DFT (r2SCAN) run on Y2C2Te [C2/m] finished: density of C p states at the Fermi level = 0.103 per eV per atom of any kind